Computed values

transition-state theory on optB88-vdW//r2SCAN+rVV10 (no better than guessing on published processes) predicts that the initial uptake of MoCl5 after the inhibitor (dimethylamino)trimethylsilane (100 Pa; a layer with a one-molecule gap in each cell wherever it stays) on Mo(110) (bare) vs. AlN(0001) (top Al atoms: 75% NH₂, 25% NH₃) (under 10 Pa of precursor) (remark: r2SCAN+rVV10 missed its lab check on sticking probabilities; first steps on ideal surfaces, not a film's selectivity; this approach missed its lab check on selectivity; uptake on AlN may be too low; uptake on Mo(110) may be too high) has a log10(R_Mo(110)/R_AlN) for uptake at 250 °C of 2.9, a log10(R_Mo(110)/R_AlN) for uptake at 400 °C of 3.4 and a log10(R_Mo(110)/R_AlN) for uptake at 550 °C of 3.6.